According to HSE06+D3, NH4SnF3 (space group #8) has a heat of formation of -1.40 eV/atom.